Computed values

Task: estimate the G0W0@ωB97X-D3(BJ)//ωB97X-D3(BJ) result for gaseous TiF4(thf) (name: tetrafluoro(tetrahydrofuran)titanium) (remark: not checked against measurements).
Answer: binding energy of occupied level 1 (counted from the highest, with levels of like energy grouped) 11.6 eV, binding energy of occupied level 2 (counted from the highest, with levels of like energy grouped) 12.9 eV, binding energy of occupied level 3 (counted from the highest, with levels of like energy grouped) 13.3 eV, binding energy of occupied level 4 (counted from the highest, with levels of like energy grouped) 13.5 eV, binding energy of occupied level 5 (counted from the highest, with levels of like energy grouped) 14.1 eV and binding energy of occupied level 6 (counted from the highest, with levels of like energy grouped) 14.5 eV

Q: What does DD-r2SCAN give for the C_{O}–H_{i} pair in beta-Ga2O3 (oxygen site having 3 gallium neighbours, mean distance 1.91 Å, excess of spin-up over spin-down worth 1 μB at charge 0 and 0 μB at charge -1) (remark: one charge is never the lowest (negative U); such values missed their lab check)?
A: The relaxation energy (charge 0, from the geometry of charge -1) is 1.18 eV, the Huang Rhys factor (charge 0, from the geometry of charge -1) is 28, the effective phonon energy (charge 0, along the 0/-1 configuration coordinate) is 37 meV, the relaxation energy (charge -1, from the geometry of charge 0) is 1.24 eV, the Huang Rhys factor (charge -1, from the geometry of charge 0) is 28 and the effective phonon energy (charge -1, along the 0/-1 configuration coordinate) is 39 meV.